{"compound": "Ir₅Cd₂GaB₂", "space_group": "P4/mbm", "method": "r2SCAN meta-GGA", "net spin moment [μ_B/atom]": 0.00}
{"compound": "AlTi₁₅O₃₂", "space_group": "P4̄m2", "method": "r2SCAN+U", "formation enthalpy [eV atom⁻¹]": -3.24}